First-principles data

bare W(110), C atom (in C5H5Co; bonded to H, 2 C and Co; one of 5 alike) of the adsorbed product of the step Co(C5H5)(CO)* → Co(C5H5)* + CO* (earlier: CoCp(CO)2 dissociates at its bond to CO), coverage 0.88 per nm² by RPBE ΔSCF on r2SCAN+rVV10 geometries (remark: its lab check passed, but had no case like this; the product may have lower forms) → E_B(C 1s) (E_F = 0, calibrated to one experimental line) 284.22 eV
(101)-oriented α-cristobalite SiO2 with a single-silanol surface concentration of 4.9 × 10¹⁴ cm⁻², C atom (in CHMnO2; bonded to H and 2 O) of the adsorbed product of the step O-Mn(EtCp)* + HCOOH → O-Mn(O2CH)* + EtCpH (earlier: Mn(EtCp)2 binds at O-H and loses EtCp as EtCpH), coverage 0.61 per nm² by r2SCAN ΔSCF on r2SCAN+rVV10 geometries (remark: its lab check passed, but had no case like this; the product may have lower forms; less sure, as electrons probably drifted into a level that the hole pulls down) → BE(C 1s) relative to E_vac of the surface prior to adsorption (single-line experimental calibration) 294.33 eV
bare, unpassivated (0001) surface of the α polymorph of Al2O3, C atom (bonded to H and C, and to O of the surface) of intact adsorbed C2H2, coverage 0.73 per nm² by HSE06 ΔSCF on r2SCAN+rVV10 geometries → BE(C 1s) relative to E_vac of the surface prior to adsorption (single-line experimental calibration) 290.65 eV
hydroxylated anatase TiO2(001) surface (4.7 terminal OH/nm²), C atom (bonded to H and 2 C) of intact adsorbed acetylacetone (enol), coverage 0.78 per nm² by r2SCAN ΔSCF on r2SCAN+rVV10 geometries (remark: the real surface's full reconstruction is left out) → BE(C 1s) relative to E_vac of the surface prior to adsorption (single-line experimental calibration) 290.33 eV
a-HfO2 with F coverage of 6.7 nm⁻², C atom (bonded to 2 H, C and Zn, and to Hf of the surface) of intact adsorbed ZnEt2, coverage 0.84 per nm² by r2SCAN ΔSCF on r2SCAN+rVV10 geometries (remark: its lab check passed, but had no case like this; one small patch, and a learned potential made the glass; the surface is metastable, as it has a lower form; a bond of the surface opens) → BE(C 1s) relative to E_vac of the surface prior to adsorption (single-line experimental calibration) 289.49 eV